Computed values

At the r2SCAN level, Sr2Cu4SnAs3 (space group P-4m2, #115) shows a DOS(EF) of 0.32 per eV per atom.
At the r2SCAN level, Sm9Ga4 (space group I4/m) shows an interband ε2 at 0.5 eV of 61, an interband ε2 at 0.75 eV of 32, an interband ε2 at 1 eV of 30, an interband ε2 at 1.25 eV of 27, an interband ε2 at 1.5 eV of 29 and an interband ε2 at 2 eV of 22.